GaAlSb2 in P-4m2, Na on Al's site, an ordered alloy / HSE06 / distance between Na and its nearest neighbor Sb in the 0 charge state: 2.85 Å / displacement of Na from the lattice site in charge state 0: 0.57 Å / distance between Na and its nearest neighbor Sb in the -1 charge state: 2.83 Å / displacement of Na from the lattice site in charge state -1: 0.22 Å / distance between Na and its nearest neighbor Sb in the -2 charge state: 2.79 Å / displacement of Na from the lattice site in charge state -2: 0.01 Å